Computed values

LAK run on Sr2Si3 (Cmcm) finished: DOS near EF (about ±0.4 eV) = 0.422 states/eV per atom
GGA-PBEsol run on Nb(001) surface (Cccm), 4.8 Å film finished: vacuum work function = 4.5 eV; vs expt.: Nb (bcc, Im-3m): work function 4.02 eV (single crystal, (001) face)
GGA-PBEsol run on Ni3Pt2Co2(100) surface (C2/m), 4.0 Å film finished: mean nearest-neighbour distance = 2.414 Å, extent of the slab's atomic coordinates along the surface normal = 2.942 Å, closest atom–atom distance = 2.379 Å
GGA-PBEsol run on Sn4Pt3(110) surface (C2/m), 8.0 Å film finished: surface energy σ = 1.1 J/m2
HSE03 run on NiCu7 (P2/m), neutral Cu vacancy (site 4 of 5), 32-atom cell finished: DOS near EF (about ±0.4 eV) = 0.303 states/eV per atom
HSE run on Mg3SnSe4 (I-42m), (100) surface, 12.3 Å film finished: ionization energy = 6.0 eV
PET-MAD-S 1.6 (machine-learned potential) run on ordered ScSe0.8S0.2 (Immm) finished: atomic volume = 20 A^3/atom
DFT-LDA run on Y5Ge3 (P6_3/mcm), Sn_Ge center, 1 in 12 (remark: doubtful: it includes the strain energy of another functional's geometry) finished: substitution energy E_sub = 0.3 eV